{"compound": "Hf3ZrS8", "system": "2D sheet", "method": "HSE06@PBE", "calculated minimum direct energy gap [eV]": 2.231}
{"compound": "tetragonal TiHfO4", "space_group": "P-4m2, tetragonal", "method": "PBEsol", "cell volume per atom [Å³/atom]": 10.3}
{"compound": "Mo2P3F3", "space_group": "Cmmm", "system": "at 3 GPa", "method": "r2SCAN", "average DOS within approximately ±0.2 eV of the Fermi level [states/eV per atom]": 0.380}
{"compound": "huntite-type Fe3LaB4O12", "method": "PBEsol", "remark": "not the ground state; doubtful", "electron effective mass [m_e]": 7.01}
{"compound": "hexagonal W2SeTe3", "space_group": "P-6m2, hexagonal", "system": "ordered P3m1 structure with 0% unlike-atom pairs", "method": "rVV10", "compression modulus [GPa]": 43}
{"compound": "nitratine (NaNO3)", "space_group": "R-3c", "system": "+2.25% shear strain between [0001] and [11-20]", "method": "LDA", "remark": "doubtful", "hole conductivity effective mass (directional harmonic mean) [m_e]": 6.562}
{"compound": "SnO2", "space_group": "P42/nmc", "method": "PBE", "lowest ω_opt(Γ) (< 0 if imaginary) [cm-1]": 35.22}
{"compound": "tetragonal ZnMgTe2", "space_group": "P-4m2, tetragonal", "method": "PBEsol", "remark": "without LO-TO splitting", "highest-frequency Γ mode without LO–TO splitting [cm-1]": 274}